Task: estimate the rev-vdW-DF2 result for CH3CH(CH3)OH adsorbed on Ru(0001) precovered with 11.8 F per nm² (1.02 nm² cell) (remark: this method missed its lab check on clean surfaces).
Answer: adsorption energy (negative values indicate binding) -1.56 eV and change in adsorption energy relative to the clean surface (positive = weaker binding) -0.65 eV

Task: estimate the r2SCAN+rVV10//rev-vdW-DF2 result for Mo(CH2CHCH2)Cp(CO)2 adsorbed on Mo(110) precovered with 11.4 O per nm² (1.75 nm² surface supercell) (remark: the same calculation in rev-vdW-DF2 missed its lab check on clean surfaces; the layer rearranges into a higher form than its reference, and a lower one may exist; the layer has a lower arrangement that the search missed).
Answer: adsorption energy (negative values indicate binding) -2.12 eV